First-principles data

Compound	Space group	Case	Theory	Average O 1s binding energy in the initial-state approximation [eV]	Range of initial-state O 1s binding energies across sites [eV]
WTeO6	P21/c	element: O	r2SCAN, initial state alone	526.81	0.09
Ca8In2O11	P-1	element: O	r2SCAN, initial state alone	525.91	0.66
2H-BaNiO3	P63/mmc	element: O	r2SCAN, initial state alone	527.48	0.00